First-principles data

1. Bi2IrO6 in Pc: SevenNet-l3i5 (machine-learned potential) E_f -0.96 eV per atom
2. Au2AgAlTe4 in I-42m, neutral Te vacancy, 32-atom cell: DFT (PBEsol) DOS within ~0.4 eV of E_F 0.446 states/eV per atom